Computed values

## dissociation of CH<sub>2</sub>NC* into CH<sub>2</sub>* and CN* on Mo/N-terminated β-Mo<sub>2</sub>N(001)
harmonic transition-state theory on rev-vdW-DF2 results
remark: this method missed its lab check on barriers; the program warned about an electronic state
log10 of the forward rate constant in s⁻¹ at 200 °C: 1.9
log10 of the forward rate constant in s⁻¹ at 300 °C: 4.0
log10 of the forward rate constant in s⁻¹ at 400 °C: 5.4

## (111)-oriented TiN with O on every N site of the next growth layer and H attached to one of every three such O atoms, C atom (in C6H16N, which has no bond to the surface; bonded to 2 H, N and C; one of 3 alike) of reacted NEt3 (turned into C6H16N (with H from the slab, with no bond to the surface)), coverage 1.08 per nm²
RPBE ΔSCF on r2SCAN+rVV10 geometries results
remark: not checked against measurements; an idealized termination; other products may be lower; the hole is probably overscreened in this small cell; a charge-transfer final state, so the main line may lie higher
core-level C 1s binding-energy shift (relative to C bonded to 2 H, N and C in gaseous NEt3, after adding the adsorbate-free surface's work function): 0.07 eV

## diamond cubic Si in Fd-3m, Sn on Si's site next to Te on Si's site, charge +2
DFT (r2SCAN) results
remark: such values missed their lab check; one k-point can split like atoms by about 0.3 eV; the frozen core may make Si's shifts 10 to 20% too large
initial-state contribution to the Si 2p XPS binding-energy shift from the pristine crystal, averaged over 3 atoms 3.1 Å from the defect centre: 0.56 eV
initial-state contribution to the Si 2p XPS binding-energy shift from the pristine crystal, averaged over 3 atoms 3.3 Å from the defect centre: 1.30 eV
initial-state contribution to the Si 2p XPS binding-energy shift from the pristine crystal, averaged over 5 atoms 4.1 Å from the defect centre: 0.65 eV
initial-state contribution to the Si 2p XPS binding-energy shift from the pristine crystal, averaged over 3 atoms 4.8 Å from the defect centre: 0.46 eV
initial-state contribution to the Si 2p XPS binding-energy shift from the pristine crystal, averaged over 3 atoms 5.0 Å from the defect centre: 0.59 eV

## substitutional N at the O site in a-InGaZnO with In:Ga:Zn = 2:1:2, at an O site originally bonded to Ga at 1.94 Å, Zn at 1.98 Å, Zn at 1.99 Å, In at 2.22 Å
hybrid DFT (HSE06) results
remark: a learned potential made the glass; not checked against measurements, and a related check on crystals missed; one site in one model; includes a lasting rearrangement of the glass
transition level (1-/1+) above E<sub>v</sub>: 1.70 eV

## InGaZnO4 in P2/m, N on O's site next to Zn on Ga's site, Ga and Zn ordered in rows, charge +1, spin 1/2, on the O site with 2 Ga and 2 Zn at a mean 1.99 Å, about Cs symmetry, nucleus: O with 1 N at 1.35 Å and 1 In at 2.14 Å, 1.35 Å from the atom with the most spin
PBEsol on HSE06 geometries results
remark: this charge is never the stable one
isotropic part of the ¹⁷O hyperfine tensor: -15.0 MHz
¹⁷O anisotropic HFCC A<sub>aniso</sub> (A∥ = A<sub>iso</sub> + 2A_aniso): -53.4 MHz
nuclear quadrupole coupling constant of ¹⁷O: -10.6 MHz
net spin within the atom's Voronoi cell: 0.322 electrons

## clean (0001) facet of Ru, reaction SiMe2Cl2 → SiC2H6* + Cl* + Cl* (in which further bonds part too; SiMe2Cl2 = dichlorodimethylsilane), 1.01 nm² cell, gas at 10 Pa
transition-state theory on rev-vdW-DF2//r2SCAN+rVV10 results
remark: this method missed its lab check on sticking probabilities; other bonds change too; with estimated vibrations
log10 of the net turnover frequency in s⁻¹ at 150 °C, neglecting competing reactions: 1.7
log10 of the net turnover frequency in s⁻¹ at 250 °C, neglecting competing reactions: 1.4
log10 of the net turnover frequency in s⁻¹ at 350 °C, neglecting competing reactions: 1.2
log10 of the net turnover frequency in s⁻¹ at 450 °C, neglecting competing reactions: 1.1

## rearranged bare β-Ga<sub>2</sub>O<sub>3</sub>(010) after HBr adsorption to a coverage of 7.3 nm⁻², 1.37 nm² cell
r2SCAN+rVV10 results
remark: a rebuilt layer, which a real surface needn't reach
vacuum potential energy step change from the unmodified surface, relative to the deep-slab potential: 0.39 eV

## amorphous Ga-Zn-O with Ga:Zn = 2:1, O atom (bonded to 2 Ga and 1 Zn; 3.00 Å from the defect) at an O vacancy (charge +2; the missing O was bonded to 2 Ga and 2 Zn; nearest metals Ga at 1.8 Å, Zn at 2.3 Å, Zn at 2.6 Å, Ga at 2.6 Å and Zn at 3.0 Å)
LAK on r2SCAN geometries results
remark: such values missed their lab check; a learned potential made the glass; includes a lasting rearrangement of the glass
¹⁷O quadrupole coupling C_Q (eQV_zz/h): 4.88 MHz

## an isolated pair of neutral Cu and Re atoms, lowest electronic state found, classical scattering by the repulsive part of the potential, Re striking Cu at rest, by laboratory energy
scalar-relativistic r2SCAN results
remark: not checked against measurements
S<sub>n</sub> at 393 eV: 626 eV Å²
S<sub>n</sub> at 1179 eV: 1220 eV Å²
S<sub>n</sub> at 3930 eV: 2370 eV Å²
S<sub>n</sub> at 11791 eV: 4030 eV Å²

## amorphous In-Ga-Zn oxide (In:Ga:Zn = 5:1:3), Zn atom (bonded to 4 O; 3.65 Å from the defect) at interstitial H (charge -1; as H on metal; nearest metals In at 1.8 Å, Ga at 2.0 Å, Ga at 2.6 Å, Zn at 2.8 Å and In at 3.4 Å)
LAK on r2SCAN geometries results
remark: such values missed their lab check; a learned potential made the glass; usually not the lowest form at this charge
⁶⁷Zn quadrupolar coupling constant C_Q: 29.3 MHz

## HF adsorbed on fluorinated monoclinic ZrO2(001), with 7.5 bridging F per nm², coverage 0.93 per nm², reacted: split into F (on Zr) and H (on O), 1 F-H bond opened
r2SCAN+rVV10 results
d<sub>min</sub>(F_ads-Zr_surf): 1.93 Å
d<sub>min</sub>(H_ads-O_surf): 0.97 Å

## bare Ru(0001) versus amorphous SiO2 with 4.1 OH per nm², initial uptake of RuO4 after the inhibitor C6H6 (100 Pa; a layer with a one-molecule gap in each cell wherever it stays), precursor at 10 Pa
transition-state theory on rev-vdW-DF2//r2SCAN+rVV10 (no better than guessing on published processes) results
remark: this method missed its lab check on sticking probabilities; first steps on ideal surfaces, not a film's selectivity; one patch of a glass that a learned potential made; the limits are for a further step that takes 1 s or no time; the slab has a lower form; this approach missed its lab check on selectivity; uptake on Ru(0001) may be too high
lower limit of log10 of the uptake-rate ratio Ru(0001)/SiO<sub>2</sub> at 150 °C: 12.2
log10(uptake rate on Ru(0001) / uptake rate on SiO<sub>2</sub>) at 150 °C, upper limit: 24.7

## [FeCl(H<sub>2</sub>O)<sub>5</sub>]+ + Cl- = [FeCl<sub>2</sub>(H<sub>2</sub>O)<sub>4</sub>] + H<sub>2</sub>O (aqueous)
ωB97M-V/C-PCM//B3LYP-D4 with no outer waters results
remark: the same calculation in ωB97M-V/SMD missed its lab check
log10 of the stability constant at 25 °C: 3.6

## Ce-doped m-HfO<sub>2</sub> (P21/c), 12.5 cat% Ce, stress-free, one quasi-random Hf28Ce4O64 cell
hybrid DFT (HSE06) results
remark: not checked against measurements
ε<sub>∞</sub> (mean): 4.40

## beta-Si3N4 in P63/m, C on N's site, on the N site with 3 Si neighbours at a mean 1.73 Å, net spin 1 μB at charge 0 and 0 μB at charge -1, in a metastable form at charge -1
hybrid DFT (HSE06) results
ΔQ in the one-dimensional configuration coordinate diagram (0/-1): 0.97 amu^½ Å
maximum atomic displacement between charge states 0 and -1: 0.10 Å

## gas-phase dissociative electron attachment e⁻ + GaMe(PH3) → Ga(PH3) + CH3⁻
ωB97M-V//ωB97X-D3(BJ) results
remark: not checked against measurements
thermochemical onset at 0 K: 2.57 eV

## baddeleyite-type HfO<sub>2</sub>, Se<sub>O</sub> defect, on the O site with 4 Hf neighbours at a mean 2.20 Å, net spin 0 μB at charge +6 and 1 μB at charge +5, in a metastable form at charge +6
hybrid DFT (HSE06) results
remark: it has rearranged away from the named sites; one charge is never the lowest (negative U); an unsure charge correction
ΔQ in the one-dimensional configuration coordinate diagram (+6/+5): 9.08 amu^½ Å
maximum atomic displacement between charge states +6 and +5: 0.71 Å

## CHCHCHCHCHC* decomposition to CHCHCHC* + C<sub>2</sub>H<sub>2</sub>* on an Al-terminated γ-TiAl(110) slab
r2SCAN+rVV10//rev-vdW-DF2 results
remark: the same calculation in rev-vdW-DF2 missed its lab check; the slab's lower magnetic state isn't used
reaction barrier measured from the adsorbed reactant: 0.96 eV

## AlSb in F-43m, intrinsic stacking fault on (111), with 10×10²⁰ free electrons per cm³
HSE06 on r2SCAN geometries results
remark: not checked against measurements; the cell has little or no gap
fault energy per unit area: 18.3 mJ/m²

## amorphous In-Zn oxide (In:Zn = 1:1), O atom (bonded to 2 In and 2 Zn; 3.02 Å from the defect) at an O vacancy holding one H (charge -1; as H on metal; the missing O was bonded to 3 In and 1 Zn; nearest metals In at 1.7 Å, In at 2.3 Å, In at 2.5 Å, In at 2.5 Å and Zn at 3.5 Å)
DFT (r2SCAN) results
remark: not checked against measurements; a learned potential made the glass; it may ionize in a larger cell; metals trap two of the electrons, and in HSE06 such forms are almost never as stable as charge +1; without the cell's charged background, about 0.2 eV higher per unit of positive charge; with the core hole its sign may differ
initial-state O 1s binding energy relative to the average for oxygen in the defect-free film: 0.41 eV
initial-state oxygen 1s core-electron binding energy minus that of the same atom without the defect: 0.35 eV

## non-crystalline In–Ga–Zn oxide with [In]:[Ga]:[Zn] = 1:3:6, Ga atom (neighbours O at 1.84, 1.88 and 1.93 Å; H at 1.56 Å; nearest metal Zn at 3.02 Å; 1.56 Å from the defect) at an O vacancy holding one H (charge -1; as H on metal; the missing O was bonded to 2 Ga and 2 Zn; nearest metals Ga at 1.8 Å, Ga at 2.2 Å, Zn at 2.4 Å, Zn at 2.6 Å and Zn at 2.9 Å)
HSE06 on r2SCAN geometries results
remark: such values missed their lab check; a learned potential made the glass; metals trap two of the electrons, and in HSE06 such forms are almost never as stable as charge +1; the sign means little, as η is near 1
⁷¹Ga quadrupolar coupling constant C_Q: -18.3 MHz
electric-field-gradient (EFG) asymmetry η: 0.97

## scandium-doped wurtzite GaN (16.7% of cation sites), (0001) film at +3% biaxial strain, one quasi-random Ga40Sc8N48 cell
r2SCAN+rVV10 results
effective coordination number of gallium: 4.0
mean bond length around Ga: 1.978 Å
effective coordination number of scandium: 4.0
mean bond length around Sc: 2.101 Å
effective coordination number of nitrogen: 3.9
mean bond length around N: 1.993 Å

## neutral N atom interacting with a neutral Cl atom in vacuum, lowest electronic state found, spin-unrestricted
scalar-relativistic r2SCAN results
⟨S^2⟩ at 0.1 Å separation: 2.02
⟨S^2⟩ at 0.125 Å separation: 2.01
⟨S^2⟩ at 0.15 Å separation: 0.00
⟨S^2⟩ at 0.2 Å separation: 0.00
⟨S^2⟩ at 0.25 Å separation: 0.00
⟨S^2⟩ at 0.3 Å separation: 0.00

## Si<sub>0.5</sub>Ge<sub>0.5</sub>(100)-(2×1), one H per dimer atom, with 2.4 HCl nm⁻² adsorbed, reaction HCl(g) → HCl(surface, split or whole), 1.23 nm² cell
r2SCAN+rVV10 results
remark: this method missed its lab check on metals; a rebuilt layer, which a real surface needn't reach; one random arrangement of the alloy
cumulative average reaction energy up to this coverage, starting from zero: -0.90 eV
interval-averaged reaction energy (coverage from 1.6/nm² to the current coverage): -0.74 eV

## layer of atomic H on the Si-terminated IrSi(011) surface, axes b < a < c, 10.2 H atoms/nm²
r2SCAN+rVV10 on rescaled rev-vdW-DF2 geometries results
remark: the same calculation in rev-vdW-DF2 missed its lab check on pure metals
mean adsorption energy per H atom (H taken from gaseous ½ H2, negative if exothermic): -0.62 eV

## gas-phase reaction Al(N(CH3)2)Br2 → AlHBr2 + CH3NCH2
transition-state theory on PBE0-D3(BJ) with Lindemann falloff results
remark: the same calculation in ωB97M-V missed its lab check on main-group rates; the saddle lies below the separated products
log10 of the rate constant in s⁻¹ at 300 °C in 100 Pa of N<sub>2</sub>: -1.2

## silanol-terminated SiO<sub>2</sub>(101) in the α-cristobalite structure, α<sub>OH</sub> = 4.9 OH/nm² (single silanols only), reaction O-Ru(C5H5)* + H2 → O-RuH* + CpH (co-reactant's ligand exchange; following O-H* + RuCp2 → O-Ru(C5H5)* + CpH; the grafted Ru is bonded to one O and one OH of the surface), 1.63 nm² cell
RPBE//r2SCAN+rVV10 results
remark: r2SCAN+rVV10 missed its lab check on barriers; a spin crossing wasn't calculated
activation energy with respect to the adsorbed reactant: 1.22 eV
apparent barrier referenced to separated reactants: 1.17 eV
activation energy of the reverse reaction starting from the adsorbed products: 0.98 eV
overall barrier height, largest energy difference between any state and a later, higher one, counting desorption: 2.52 eV

## gaseous SbI, name: antimony monoiodide
binary-encounter-Bethe (BEB) theory on Hartree-Fock orbitals with an ωB97M-V threshold results
remark: not checked against measurements
total cross section for ionization by electron impact at 10 eV: 0.735 Å²
total cross section for ionization by electron impact at 12 eV: 2.03 Å²
total cross section for ionization by electron impact at 15 eV: 4.28 Å²
total cross section for ionization by electron impact at 20 eV: 6.93 Å²
total cross section for ionization by electron impact at 30 eV: 9.63 Å²
total cross section for ionization by electron impact at 50 eV: 10.7 Å²

## HCl adsorbed on fluorinated hexagonal La2O3(0001), with 15.0 F per nm², coverage 0.83 per nm², reacted: split into Cl (on La) and H (on F), 1 Cl-H bond opened
HSE06-D3//r2SCAN+rVV10 results
remark: not checked against measurements; one of several forms of this termination; the surface is metastable, as it has a lower form; other products may be lower
reactive adsorption energy relative to the gas-phase molecule (negative = exothermic): -0.51 eV

## surface reaction CH<sub>3</sub>C(CH<sub>2</sub>)(CH<sub>3</sub>)N_ads → CH<sub>3</sub>C(CH<sub>2</sub>)CH<sub>3</sub>_ads + N_ads on single-crystal Mo(111)
optB88-vdW//rev-vdW-DF2 results
remark: not checked against measurements
reaction energy with each species adsorbed separately: -0.60 eV

## gaseous NiCp(allyl), name: (allyl)(cyclopentadienyl)nickel
ωB97X-D3(BJ) results
zero-point energy correction: 4.249 eV

## 4H-SiC in #186, F<sub>i</sub> defect, 4H polytype, charge +1, atom: F with 1 C at 1.50 Å and 1 Si at 1.68 Å, part of the defect
DFT (r2SCAN) results
ground-state Bader charge of F: -0.80 e